Q: What does r²SCAN give for Y$_2$Ag$_3$Sn (Fmmm)?
A: The unscreened Drude plasma energy is 3.21 eV, the lowest bare plasma energy over all polarisations is 3.08 eV, the lowest plasmon energy ħω_pl is 11.81 eV, the plasmonic quality factor −ε$_1$/ε$_2$ at 633 nm is 0.38, the solar absorptance α$_s$ (opaque) is 43 % and the visible light transmittance of a 10 nm film is 38 %.